Simulation summary

At the RPBE level, a single Cu adatom on Rh(110) (remark: the same calculation in r2SCAN+rVV10 missed its lab check on barriers) shows an Ed (hopping, easiest direction) of 0.451 eV, an Ed (hopping, second easiest direction) of 1.010 eV and an exchange diffusion barrier with a surface atom of 0.911 eV.
According to RPBE, a single H adatom on the Ru(0001) surface (remark: the same calculation in r2SCAN+rVV10 missed its lab check on barriers) has an Ed (hopping, easiest direction) of 0.135 eV.